Calculations on SrMn3I8 (space group R-3m, rhombohedral) with r2SCAN+U+rVV10 yield a ΔEf of -1.08 eV atom⁻¹.
With r2SCAN+rVV10, we obtain for Sr3InP (space group C2/m) an absorption cross section per particle volume (C_abs/V) for a small sphere immersed in water, 400 to 700 nm of 21 μm²/μm³ and an absorption cross section per particle volume (C_abs/V) for a small sphere immersed in water, 700 to 1350 nm of 6.3 μm²/μm³.
With r2SCAN+rVV10, we obtain for C16H32CoN6O14 (space group P-1, triclinic) a μ0M of 0.059 T.
With r²SCAN, we obtain for Sr3SeF3 (space group R-3, rhombohedral) a calculated bandgap energy of 0.94 eV.
Calculations on ZrNi2B2 (space group I4/mmm, tetragonal) with r²SCAN yield an electronic DOS at the Fermi energy of 0.55 per eV per atom.
With r²SCAN, we obtain for ZrPdAgAl (space group F-43m, cubic) an elastic shear modulus of 28.7 GPa, a modulus of elasticity in tension of 80.8 GPa, a Poisson's ratio of 0.41, a density of 8.02 g/cc, a modulus of hydrostatic compression of 144 GPa and a Ranganathan–Ostoja-Starzewski anisotropy index of 3.3.
With r²SCAN, we obtain for SrRh6As4 (space group P-6m2) an absorption cross section per particle volume (C_abs/V) for a small sphere immersed in water, 400 to 700 nm of 13 μm²/μm³ and an absorption cross section per particle volume (C_abs/V) for a small sphere immersed in water, 700 to 1350 nm of 4.8 μm²/μm³.
With HSE06, we obtain for Rb2U2NpS6 (space group C2/m) a calculated minimum direct energy gap of 0.55 eV.
Calculations on Ca2YAgS4 (space group P2/m, monoclinic) with r²SCAN yield a r²SCAN energy gap without spin-orbit interaction of 1.29 eV.
Calculations on CaPd2Bi3 (space group Pmc21, orthorhombic) with r2SCAN+rVV10 yield a CIE L* of 81, an a* coordinate in CIELAB color space of 0.00, a yellowness (b*) of 5 and a C*ab of 5.
Calculations on Sc4CoGe8 (space group Pmm2) with r²SCAN yield an electronic DOS at the Fermi energy of 0.41 per eV per atom.
With r2SCAN+U, we obtain for BaEu2NiO5 (space group Immm, orthorhombic) a resistivity–mean free path product along the worst axis of 167 ×10⁻¹⁶ Ω m².